AgAu₃Ga₃ (Fmm2, #42); DFT (r2SCAN); volume per atom: 17.4 Å3/atom
BaCu2Sb2Se6 (P-1); hybrid DFT (HSE06); volume per atom: 32.6 Å3/atom
MgSc3S (Pm-3m), Se substituting for S, 25% Se; DFT (r2SCAN); lattice parameter along the a axis: 4.910 Å; average nearest-neighbor distance at the 6-coordinate dopant site: 2.514 Å; relative variation of the volume per atom: 2.449 %
In₃Ga₃Al₂N₈ (Pm, #6); DFT (r2SCAN); lattice parameter along the a axis: 5.730 Å; unit-cell parameter b: 3.285 Å; cell length c: 10.72 Å
Au6Ag15Zn11Ni (Cm); hybrid DFT (HSE06); DOS near EF (about ±0.4 eV): 0.227 states/eV per atom
Hf₃TiS₄Se₄, Y_Hf (site 2 of 3) in a sheet, sublattice concentration 1/9; r²SCAN+D3(BJ); calculated maximum bandgap in the neighbourhood of the Fermi energy: 0.642 eV; calculated energy gap between occupied and unoccupied states: 0.000 eV
TiTa₂Mo₃ (P4/mmm, #123), neutral V_Mo (next to 8 Ta), 24 atoms per supercell, pure elements as reference; mBEEF (remark: doubtful: it includes the strain energy of another functional's geometry); E_f: 3.35 eV
MoNi₇ (P6̄m2, #187), neutral Mo_Ni (site 3 of 3), periodic cell with 24 atoms; optB86b-vdW; DOS near EF (about ±0.4 eV): 1.312 states/eV per atom
Sb₂AsS₂ (C2/m, #12), Au_Sb (3-fold site), sublattice concentration 1/12; r²SCAN+D3(BJ); energy of substitution: 1.65 eV
CaLa₂Zn (Immm, #71), (0 0 1)-oriented surface, thickness t = 18.4 Å; DFT (LDA); E_vac − EF: 2.70 eV
CrCu₈ (I4/mmm, #139), (1 0 0)-oriented surface, thickness t = 7.6 Å; DFT (r2SCAN) (remark: doubtful: the result may have an error that comes from the set-up or the analysis); largest single-site spin moment (m_max): 3.522 μ_B
Hf₂SnS₄Se₂ (P3̄m1, #164), Te_Se, sublattice concentration 1/8; optB88-vdW (remark: doubtful: it includes the strain energy of another functional's geometry); energy of substitution: 0.72 eV